DFT results

Calculations on the reaction O-H* + Co(MeCp)2 → O-Co(MeCp)* + MeCpH (first ligand exchange) on α-cristobalite SiO2(101) with 4.9 single silanols per nm² (1.63 nm² cell) with r2SCAN+rVV10 (remark: its electronic state is in doubt) yield an interatomic distance of the newly created Co-O bond in the reaction product of 1.83 Å.